DFT results

rVV10 gives Hf5S7Se3 in Cm a harmonic average of the effective mass of holes over crystal directions of 0.642 m_0, a polycrystalline shear modulus in the Voigt-Reuss-Hill approximation of 24.34 GPa, a VRH-averaged elastic modulus E of 60.09 GPa and a Poisson's ratio (Hill) of 0.234.